Simulation summary

We ran DFT (PBEsol) on a neutral N-on-P antisite (site 2 of 4) in Ga6AlN3P4 (R3m) (56-atom cell, from the pure elements) and found that its defect formation energy is -0.2 eV.
When a neutral N vacancy (site 8 of 8) in Y3Sc2In3N8 (Cm) (32-atom cell, from the pure elements) is calculated with HSE06 hybrid DFT (remark: doubtful: it includes the strain energy of another functional's geometry), the defect formation energy is 2.7 eV.